DFT results

According to DFT (PBE), Sb2Pb2O7 (Fd-3m) (+1% uniaxial strain along [110]) (remark: doubtful: the cells may differ in a second way, such as a distortion that only some of them made, so their differences needn't come from the stated change) has an average DOS within approximately ±0.4 eV of the Fermi level of 0.212 states/eV per atom.
According to PBE+D3(BJ), ZrTi2SnS8 (C2/m) (-1.5% uniaxial strain along [100]) has an average DOS within approximately ±0.4 eV of the Fermi level of 0.160 states/eV per atom, an E_strain of 0.732 meV/atom and an applied uniaxial stress (σ > 0 for tension) of -0.668 GPa.
At the DFT (r2SCAN) level, Ni3CoSi8 (Pm-3m, no. 221) (remark: doubtful) shows an average DOS within approximately ±0.4 eV of the Fermi level of 0.156 states/eV per atom.
According to DFT (PBEsol), NbTi5N6 (P-3m1, no. 164) (+2.25% uniaxial strain along [1-100], other dimensions held) has an average DOS within approximately ±0.4 eV of the Fermi level of 0.440 states/eV per atom, an E_strain of 7.505 meV/atom and an applied uniaxial stress (σ > 0 for tension) of 11.15 GPa.
According to DFT (LDA), SnMn2Si (P-6m2, no. 187) (remark: doubtful) has an average DOS within approximately ±0.4 eV of the Fermi level of 0.833 states/eV per atom and a spin polarization near EF of 27.88 %.
According to rSCAN, TaHfC2 (Cm, no. 8) (-3% biaxial strain in the (001) plane) has an average DOS within approximately ±0.4 eV of the Fermi level of 0.233 states/eV per atom.
According to WC, Sb2GaAs3 (P3m1, no. 156) (on the lattice of In2GaAs3) has an average DOS within approximately ±0.4 eV of the Fermi level of 0.372 states/eV per atom.
According to optB86b-vdW, NbZr4HfN6 (Cm, no. 8) (+3% biaxial strain in the (001) plane) has an average DOS within approximately ±0.4 eV of the Fermi level of 0.374 states/eV per atom.